hybrid DFT (HSE06) gives L12 Cu3Fe (space group #221) (remark: not the ground state) a lowest optical phonon at the zone centre (negative if imaginary) of 148.1 cm⁻¹.
PET-OMAD-S (machine-learned potential) gives RuLuNaH6 (space group #216) a lowest optical phonon at the zone centre (negative if imaginary) of 111.8 cm⁻¹.
DFT (r2SCAN) gives LaTeI (space group #129) a lowest optical phonon at the zone centre (negative if imaginary) of 44.01 cm⁻¹.
PET-MAD-S 1.6+D3(BJ) (machine-learned potential) predicts that AsP5 (space group #8) has a lowest optical phonon at the zone centre (negative if imaginary) of 79.83 cm⁻¹, a mean lattice thermal conductivity at 300 K of 19.16 W/(m K) and a mean lattice thermal conductivity at 300 K with a single isotope of each element of 19.16 W/(m K).
N12 predicts that Ge2Sn4Se5Te (space group #156) has a lowest optical phonon at the zone centre (negative if imaginary) of 28.08 cm⁻¹.
rVV10 predicts that C2HgN2S2 (space group C2/m) (at 1 GPa) has a lowest optical phonon at the zone centre (negative if imaginary) of 34.57 cm⁻¹.
DFT (r2SCAN) gives ordered MgSe0.2Te0.8 (space group #119) (-3% (001) biaxial strain) a lowest optical phonon at the zone centre (negative if imaginary) of 38.47 cm⁻¹, a mean electronic relative permittivity of 4.881, a long-wavelength refractive index (mean over directions) of 2.209 and a birefringence (extraordinary less ordinary index) of 0.024.
GFN1-xTB (tight binding) predicts that AlGaIn3P5 (space group #8) has a lowest optical phonon at the zone centre (negative if imaginary) of 52.61 cm⁻¹.
rVV10 predicts that rock-salt CdS (space group Fm-3m) (+1% biaxial strain in the (110) plane, other dimensions held) has a lowest optical phonon at the zone centre (negative if imaginary) of 103.4 cm⁻¹.
rVV10 predicts that TiZrSe4Br4 (space group #5) has a lowest optical phonon at the zone centre (negative if imaginary) of 52.76 cm⁻¹.
DFT (r2SCAN) predicts that ScAg2F5 (space group #71) (P = 6 GPa) has a lowest optical phonon at the zone centre (negative if imaginary) of 75.76 cm⁻¹, a mean electronic relative permittivity of 2.961 and a long-wavelength refractive index (mean over directions) of 1.721.
PET-OMat-S (machine-learned potential) predicts that YRu2P2 (space group I4/mmm) has a lowest optical phonon at the zone centre (negative if imaginary) of 113.6 cm⁻¹.
DFT-PBEsol gives AgBa2NaBr6 (space group #146) (P = 1 GPa) a lowest optical phonon at the zone centre (negative if imaginary) of 40.67 cm⁻¹, a mean electronic relative permittivity of 3.672, a long-wavelength refractive index (mean over directions) of 1.916 and a birefringence (extraordinary less ordinary index) of -0.040.
DFT-PBEsol gives cuprite (Cu2O) (+1.5% (111) biaxial strain) a lowest optical phonon at the zone centre (negative if imaginary) of 57.71 cm⁻¹.
PET-MAD-S 1.6 (machine-learned potential) gives MgWF6 (space group Fm-3m) a lowest optical phonon at the zone centre (negative if imaginary) of 70.35 cm⁻¹.
SevenNet-l3i5 (machine-learned potential) gives Ca2SrN2 (space group #164) a lowest optical phonon at the zone centre (negative if imaginary) of 96.23 cm⁻¹.